DFT-LDA run on ordered Al₀.₇₅In₀.₂₅ in R3̄m, In-site Sn (SnIn), under -1.5% of biaxial strain in the (111) plane, 25% Sn finished: average DOS within approximately ±0.4 eV of the Fermi level = 0.415 states/eV per atom
GGA-PBEsol run on Ag₂ZnSnO₄ in P3̄m1, Ag-site Mg (MgAg), 25% Mg (remark: doubtful: the average over energy may be far from the value at the Fermi level itself, and can even change the other way) finished: average DOS within approximately ±0.4 eV of the Fermi level = 0.451 states/eV per atom